Calculated properties

| crystal | space group | case | functional | remark | result | measured |
|---|---|---|---|---|---|---|
| amorphous SiO2 of low density | - | one He atom, at one cell's bottleneck, centred 3.31 Å from the nearest atom of the undisturbed glass, closest contact He to O 3.30 Å | transition-state theory on r²SCAN+rVV10 | not checked against measurements; the glass is a bond-switching model; may be far too high, as there is hardly a barrier; the top is approximate, as no saddle converged; uncertain by an order of magnitude or more; a real film may be far more permeable | log_10 of the 25 °C dilute-gas permeability through that cell, expressed in mol s⁻¹ m⁻¹ Pa⁻¹ -11.7; log_10 of the 200 °C dilute-gas permeability through that cell, expressed in mol s⁻¹ m⁻¹ Pa⁻¹ -11.7; log_10 of the 400 °C dilute-gas permeability through that cell, expressed in mol s⁻¹ m⁻¹ Pa⁻¹ -11.6; log_10 of the 900 °C dilute-gas permeability through that cell, expressed in mol s⁻¹ m⁻¹ Pa⁻¹ -11.6 | - |
| GeBr4 on an otherwise clean Cu(111) surface | - | coverage 1.14 per nm², reacted: split into GeBr2 (on Cu) and 2 × Br (on Cu), 2 Br-Ge bonds opened | rev-vdW-DF2 | - | minimum Ge-Cu distance between adsorbate Ge and surface Cu 2.43 Å | - |
| gaseous ZnMe(NEt2) | - | name: (diethylamido)(methyl)zinc | r²SCAN-D4//ωB97X-D3(BJ) | not checked against measurements; the ion is at best metastable | adiabatic EA -0.34 eV; anion vertical electron detachment energy (VEDE) 0.74 eV | - |
| octafluorocyclobutane adsorbed on bare cubic TaN(100), distorted | - | coverage 0.65 per nm², reacted: split into C4F6 (on Ta) and 2 × F (on Ta), 2 C-F bonds opened | rev-vdW-DF2 | the same calculation in r2SCAN+rVV10 missed its lab check; the thin slab distorts; the surface is metastable, as it has a lower form | reactive adsorption energy relative to the gas-phase molecule (negative = exothermic) -4.77 eV | - |
| Si cluster model SiH2F-SiH3 undergoing Si-Si oxidation by aqueous peroxyacetic acid | - | 3 more waters included explicitly, 1 mol dm⁻³ etchant, oxidation proceeds stepwise | PBE0-D3(BJ)/SMD//B3LYP-D4 | this method missed its lab check | effective activation Gibbs energy at 25 °C (maximum rise above the lowest preceding minimum, reactants included) 61.5 kJ mol⁻¹; log10 of the reaction rate per bond in 1/s from the Eyring equation at 25 °C with 1 M etchant 2.0 | - |
| Ta | Im-3m | (320) slab, miscut from (110), without reconstruction | LDA on rescaled PBEsol geometries | not checked against measurements | vacuum work function 4.57 eV | Ta (A2, Im-3m): work function 4.1 eV |
| F transfer from adsorbed SiHF3 to the Si/Ti-terminated C54-TiSi2(131) surface (unit cell with a < b < c) to give SiHF2* and F* | - | - | r²SCAN+rVV10//rev-vdW-DF2 | not checked against measurements | surface reaction energy ΔE, each adsorbate in its own cell -0.83 eV | - |
| near-interface V_O at Si(001)/SiO2, interface model 2 | - | a-SiO2 side, 3.9 Å from interface 1, site with 2 Si nearest neighbors | DFT-HSE06 | one site in one model; shallow levels aren't counted | q for all EF within the Si band gap 0.00 e | - |
| AlH* on Ni(111) | - | - | rev-vdW-DF2 | this method missed its lab check | formation energy with respect to solid Al and gas-phase H2 -1.05 eV | - |
| the gas-phase dissociative electron attachment e⁻ + GeH2(GeH3) → GeH2 + GeH3⁻ | - | - | r²SCAN-D4//ωB97X-D3(BJ) | not checked against measurements | thermodynamic energy threshold E_thr at 0 K 0.49 eV | - |
| F in the Σ5 (001) twist grain boundary of FCC Ir | - | A = 0.74 nm² per solute | DFT-PBEsol | only its sign in r2SCAN was checked against measurements | solute-induced change in the work of separation per solute atom in the Rice-Wang model, lowest-energy site on either fracture surface (negative = embrittling) -3.25 eV | - |
| amorphous indium gallium zinc oxide with an atomic ratio of In:Ga:Zn = 10:1:1 | - | O atom (bonded to 3 In; 2.81 Å from the defect) at interstitial H (charge -1; as a hydroxyl; nearest metals In at 2.5 Å, In at 2.6 Å, In at 2.8 Å, In at 2.8 Å and Zn at 3.4 Å) | HSE06 on r²SCAN geometries | such values missed their lab check; a learned potential made the glass; it may ionize in a larger cell; metals trap two of the electrons, and in HSE06 such forms are almost never as stable as charge +1 | oxygen-17 quadrupolar coupling C_Q 5.13 MHz | - |
| gaseous MoO(OMe)⁻ | - | triplet, anion of: methoxooxomolybdenum | B2GP-PLYP-D3(BJ)//ωB97X-D3(BJ) | the singlet is spin-contaminated, so the true gap is probably about twice this | singlet–triplet electronic energy gap (ES − ET) 0.28 eV | - |
| zinc blende GaAs | F-43m | Na at the Ga position, q = -2, defect density 1×10²⁰ cm⁻³, without phonon-carrier scattering | HSE06 (partly with r²SCAN force constants) + T-matrix and Boltzmann transport | the same calculation in r2SCAN missed its lab check on dopants that give free carriers; the defect's scattering is probably a little low | relative lowering of the 300 K lattice thermal conductivity 55 %; additional thermal resistivity at room temperature 27 m K/kW | - |
| Zr-doped SrTiO3 perovskite (1 Zr replacing Ti per 4 f.u.) | - | (001) layer biaxially strained by +1%, P1 space group, pseudocubic a axis no longer than b | PBEsol on r²SCAN+rVV10 geometries | not checked against measurements; for one orientation of the dopants | average Born effective charge of Ti along the a axis 6.20 e; bb component of the Born effective charge tensor averaged over Ti sites 6.20 e; ⟨Z*cc⟩ of Ti 6.42 e; average Born effective charge of O along the a axis -2.93 e; bb component of the Born effective charge tensor averaged over O sites -2.94 e; ⟨Z*cc⟩ of O -3.00 e | - |
| electron-impact fragmentation of GeCl2(NH2)2 gas into the positive ion GeCl2(NH2)⁺ and the negative ion NH2⁻ | - | - | r²SCAN-D4//ωB97X-D3(BJ) | not checked against measurements | thermodynamic energy threshold E_thr at 0 K 10.61 eV | - |